Simulation summary

## ordered Mg$_{0.5}$Hg$_{0.5}$O (P6$_3$/mmc)
r²SCAN results
mean electron effective mass: 0.47 electron masses

## CuSn$_2$Sb (R3m)
r²SCAN results
density of states within about 0.2 eV of the Fermi level: 0.461 states/eV per atom
Drude plasma energy (mean over directions): 7.554 eV
Drude plasma energy (in the basal plane): 6.554 eV
Drude plasma energy (along c): 9.236 eV
resistivity times mean free path, ρλ (mean over directions): 9.672 10⁻¹⁶ Ω m²
resistivity times mean free path, ρλ (in the basal plane): 13.13 10⁻¹⁶ Ω m²

## Li2AuBr (Fm-3m)
r²SCAN results
calculated band gap: 0.81 eV

## chalcopyrite MgSiN2 (I-42d), at 5 GPa
GW (G0W0 from HSE06) results
calculated band gap: 5.31 eV
measured: MgSiN2 (Pna21) at ambient pressure: band gap 5.6 eV (X-ray emission and absorption)

## TiTaV$_2$Ge$_2$ (P4mm)
GGA-PBEsol results
volume: 14.8 Å³ per atom

## Na$_2$AgCl$_3$ (Immm), -1% biaxial strain in the (001) plane
PET-OMat-S+D3(BJ) (machine-learned potential) results
remark: without LO-TO splitting
highest zone-center phonon frequency: 219 cm⁻¹

## Mg2SiO4 (Fd-3m), +3% uniaxial strain along [111], other dimensions held
HSE results
calculated smallest direct gap: 6.630 eV
measured: unstrained Mg2SiO4 (forsterite, Pnma): band gap 8.8 eV

## ordered CdS$_{0.5}$Se$_{0.5}$ (I4$_1$/amd), at 2 GPa
HSE results
remark: without LO-TO splitting
highest zone-center phonon frequency: 250 cm⁻¹

## ordered Sr$_{0.5}$Ca$_{0.5}$BiBS$_4$ (Cm)
GGA-PBEsol results
formation energy: -0.90 eV per atom

## NiCoSe$_2$ (R-3m)
r²SCAN results
net magnetic moment: 0.19 μB per atom

## AsTe3 (P4/mmm)
DFT-LDA results
lowest optical phonon at the zone centre (negative if imaginary): 48.86 cm⁻¹

## Pb$_3$Mg$_2$S$_3$Se$_2$ (R3m)
r²SCAN results
lowest optical phonon at the zone centre (negative if imaginary): 34.02 cm⁻¹
mean lattice thermal conductivity at 300 K: 1.081 W/(m K)
lattice thermal conductivity across the c axis at 300 K: 1.087 W/(m K)
lattice thermal conductivity along the c axis at 300 K: 1.068 W/(m K)
mean lattice thermal conductivity at 300 K with a single isotope of each element: 1.083 W/(m K)